{"formula": "Sc4Ru3Pd", "sg": "P4/mmm", "case": "V(Ru) (q = 0) (site 2 of 3), supercell size: 32 atoms", "xc": "HSE06", "density of states within about 0.4 eV of the Fermi energy [states/eV per atom]": 0.364}
{"formula": "Ir5Al6", "sg": "C2/m", "case": "Cd substituting for Al (12-fold site), 1 in 18", "xc": "PBEsol", "density of states within about 0.4 eV of the Fermi energy [states/eV per atom]": 0.262}
{"formula": "MgSc2In", "sg": "P4/mmm", "xc": "r²SCAN", "density of states within about 0.4 eV of the Fermi energy [states/eV per atom]": 0.788}
{"formula": "ThCr2Si2-type NpCo2Si2", "case": "As(Si), 1 out of 10", "xc": "rVV10", "remark": "not the ground state", "density of states within about 0.4 eV of the Fermi energy [states/eV per atom]": 1.411, "spin polarisation of the electronic states near the Fermi level [%]": 54.49, "total spin magnetic moment of the cell [μ_B]": 20.02, "maximum local spin moment [μ_B]": 3.312}
{"formula": "Mg2Sc3Pd3", "sg": "P63/mcm", "case": "Lu substituting for Sc, 1 in 12", "xc": "PBEsol", "density of states within about 0.4 eV of the Fermi energy [states/eV per atom]": 0.741}
{"formula": "cubic titanium trialuminide", "case": "Na(Ti), 1 out of 8", "xc": "rev-vdW-DF2", "density of states within about 0.4 eV of the Fermi energy [states/eV per atom]": 0.494}
{"formula": "Ba2MgAu4Zn3", "sg": "P-4m2", "case": "V(Ba) (q = 0), supercell size: 30 atoms", "xc": "r2SCAN+D3(BJ)", "density of states within about 0.4 eV of the Fermi energy [states/eV per atom]": 0.446}
{"formula": "SrPt3Ga4", "sg": "P4/mmm", "xc": "PBEsol", "density of states within about 0.4 eV of the Fermi energy [states/eV per atom]": 0.431, "isotropic shear modulus μ (Hill approximation) [GPa]": 24.47, "E_Hill [GPa]": 68.44, "second-order elastic constant C11 [GPa]": 149.2, "second-order elastic constant C12 [GPa]": 77.35, "second-order elastic constant C13 [GPa]": 104.5}